{"formula": "Sr₂Pt₆GeSi", "sg": "C2/m", "xc": "DFT (r2SCAN)", "interband ε2 (0.5 eV)": 44, "interband ε2 (0.75 eV)": 42, "interband ε2 (1 eV)": 31, "interband ε2 (1.25 eV)": 22, "interband ε2 (1.5 eV)": 20, "interband ε2 (2 eV)": 20}
{"formula": "HfZnGa", "sg": "C2/m", "xc": "DFT (r2SCAN)", "interband ε2 (3 eV)": 17, "interband ε2 (5 eV)": 15}
{"formula": "Y2MgSb4", "sg": "P-4m2", "xc": "r²SCAN+rVV10", "interband ε2 (0.5 eV)": 30, "interband ε2 (0.75 eV)": 13, "interband ε2 (1 eV)": 9.2, "interband ε2 (1.25 eV)": 7.9, "interband ε2 (1.5 eV)": 8.0, "interband ε2 (2 eV)": 12}
{"formula": "B2 PdCu", "sg": "Pm-3m", "xc": "DFT (r2SCAN)", "interband ε2 (0.5 eV)": 23, "interband ε2 (0.75 eV)": 28, "interband ε2 (1 eV)": 22, "interband ε2 (1.25 eV)": 18, "interband ε2 (1.5 eV)": 24, "interband ε2 (2 eV)": 19}
{"formula": "Y3RhIr2Zn2In", "sg": "Amm2", "xc": "DFT (r2SCAN)", "interband ε2 (0.5 eV)": 84, "interband ε2 (0.75 eV)": 57, "interband ε2 (1 eV)": 32, "interband ε2 (1.25 eV)": 36, "interband ε2 (1.5 eV)": 32, "interband ε2 (2 eV)": 19}
{"formula": "Ba2FeRhO6", "sg": "Fm-3m", "xc": "r²SCAN+U", "interband ε2 (0.5 eV)": 1.9, "interband ε2 (0.75 eV)": 0.42, "interband ε2 (1 eV)": 1.2, "interband ε2 (1.25 eV)": 4.4, "interband ε2 (1.5 eV)": 5.4, "interband ε2 (2 eV)": 5.5}
{"formula": "Y3Bi2As", "sg": "P-3m1", "xc": "r²SCAN+rVV10", "interband ε2 (3 eV)": 11, "interband ε2 (5 eV)": 9.9}
{"formula": "ScCuZn4", "sg": "Pmma", "xc": "DFT (r2SCAN)", "interband ε2 (0.5 eV)": 72, "interband ε2 (0.75 eV)": 39, "interband ε2 (1 eV)": 27, "interband ε2 (1.25 eV)": 22, "interband ε2 (1.5 eV)": 27, "interband ε2 (2 eV)": 22}
{"formula": "ScPt₂Si₂", "sg": "C2/m", "xc": "DFT (r2SCAN)", "interband ε2 (0.5 eV)": 28, "interband ε2 (0.75 eV)": 30, "interband ε2 (1 eV)": 30, "interband ε2 (1.25 eV)": 26, "interband ε2 (1.5 eV)": 19, "interband ε2 (2 eV)": 15}
{"formula": "CrFe₂Ir", "sg": "I4̄m2", "xc": "DFT (r2SCAN)", "interband ε2 (3 eV)": 25, "interband ε2 (5 eV)": 7.8}
{"formula": "LaScSi", "sg": "I4/mmm", "xc": "DFT (r2SCAN)", "interband ε2 (0.5 eV)": 19, "interband ε2 (0.75 eV)": 19, "interband ε2 (1 eV)": 20, "interband ε2 (1.25 eV)": 19, "interband ε2 (1.5 eV)": 21, "interband ε2 (2 eV)": 17}
{"formula": "ZrGe₂", "sg": "Fddd", "xc": "DFT (r2SCAN)", "interband ε2 (0.5 eV)": 34, "interband ε2 (0.75 eV)": 40, "interband ε2 (1 eV)": 33, "interband ε2 (1.25 eV)": 27, "interband ε2 (1.5 eV)": 28, "interband ε2 (2 eV)": 24}
{"formula": "CaLaZnGe", "sg": "F4̄3m", "xc": "DFT (r2SCAN)", "interband ε2 (3 eV)": 11, "interband ε2 (5 eV)": 5.3}
{"formula": "Y₄HfN₅", "sg": "I4", "xc": "DFT (r2SCAN)", "interband ε2 (3 eV)": 3.9, "interband ε2 (5 eV)": 4.3}
{"formula": "TiRuP", "sg": "P6̄2m", "xc": "DFT (r2SCAN)", "interband ε2 (0.5 eV)": 58, "interband ε2 (0.75 eV)": 37, "interband ε2 (1 eV)": 26, "interband ε2 (1.25 eV)": 26, "interband ε2 (1.5 eV)": 25, "interband ε2 (2 eV)": 26}
{"formula": "Ca2PdAg", "sg": "P21/m", "xc": "DFT (r2SCAN)", "interband ε2 (3 eV)": 6.0, "interband ε2 (5 eV)": 3.0}